Computed values

compound	symmetry	theory	E$_g$,dir − E$_g$ (HSE06+SOC) [eV]	SOC-induced band gap narrowing (HSE06) [eV]
chalcopyrite zinc silicon arsenide	-	HSE06 with spin-orbit coupling	0.00	0.07
rock-salt magnesium selenide	-	HSE06 with spin-orbit coupling	0.92	0.15
Zn$_3$BeTe$_4$	P3m1, no. 156	HSE06 with spin-orbit coupling	0.00	0.33
ordered BeTe$_{0.25}$Se$_{0.75}$	P3m1, no. 156	HSE06 with spin-orbit coupling	0.58	0.33